First-principles data

We ran DD-RSH-CAM on substitutional boron on the hafnium site (BHf) in HfZrO4 (P2_1, No. 4) (atomically ordered alloy) (remark: this method missed its lab check) and found that its transition level ε(-/+) measured from the VBM is 1.95 eV and its transition level ε(-/+) measured down from the CBM is 4.79 eV.
When ruthenium at an interstitial site (Ru_i) in molybdenite (MoS2) (P6_3/mmc, No. 194) is calculated with G0W0@r2SCAN + r2SCAN+rVV10 relaxation energies (remark: a lower state may be missing; less sure for a partly filled d or f shell; a charge may not be stable; not converged with the cell's size; not checked against measurements), the transition level ε(2-/-) measured from the VBM is 1.28 eV.
When substitutional molybdenum on the indium site (MoIn) in InAl7N8 (Cm, No. 8) (atomically ordered alloy) is calculated with G0W0@r2SCAN + r2SCAN relaxation energies (remark: less sure for a partly filled d or f shell; an unsure finite-size correction; the host's gap may be too narrow; not converged with the cell's size; not checked against measurements), the transition level ε(2+/3+) measured from the VBM is 1.29 eV.
We ran DD-RSH-CAM on substitutional manganese on the indium site (MnIn) in InP (remark: may be too deep; less sure for a partly filled d or f shell; this method missed its lab check) and found that its transition level ε(-/0) measured from the VBM is 0.25 eV and its transition level ε(-/0) measured down from the CBM is 1.21 eV. As measured, InP (F-43m) has a defect level above the valence band of 230 meV, or 0.23 eV (for Mn, acceptor) and a defect level above the valence band of 0.21 eV (for Mn, acceptor, isolated substitutional, temperature-dependent resistivity and Hall).
We ran DD-r2SCAN on the oxygen–carbon complex (ON–CSi) in β-Si3N4 (P6_3/m, No. 176) (energetically preferred configuration in each charge state) (remark: its two charges lie on unlike sites or axes; not checked against measurements) and found that its transition level ε(-/0) measured from the VBM is 4.60 eV, its pressure coefficient of ε(0/-1) − E_V is 12 meV/GPa and its pressure coefficient of the (0/-1) transition level relative to the conduction band, as depth below the CBM is 2 meV/GPa.
When Cl on As's site in free-standing monolayer arsenene (buckled honeycomb) is calculated with rev-vdW-DF2 (remark: depends on the cell's size; the same atoms are lower as another defect; such values missed their lab check), the transition level ε(0/+) measured from the VBM is -0.32 eV, the transition level ε(0/+) measured down from the CBM is 1.89 eV and the absolute (+1/0) transition level (vacuum level = 0) is -5.82 eV.
When substitutional carbon on the oxygen site (CO) in monoclinic HfO2 (energetically preferred configuration in each charge state) is calculated with HSE (remark: not checked against measurements), the transition level ε(+/3+) measured from the VBM is 2.88 eV, the pressure coefficient of ε(+3/+1) − E_V is 8 meV/GPa and the pressure coefficient of the (+3/+1) transition level relative to the conduction band, as depth below the CBM is -7 meV/GPa.
When free-standing hexagonal BN monolayer with one N atom replaced by Sn is calculated with HSE (remark: such values missed their lab check), the transition level ε(0/+) measured from the VBM is 1.32 eV, the absolute (+1/0) transition level (vacuum level = 0) is -5.25 eV, the transition level ε(-/0) measured from the VBM is 3.64 eV and the absolute (0/-1) transition level (vacuum level = 0) is -2.92 eV.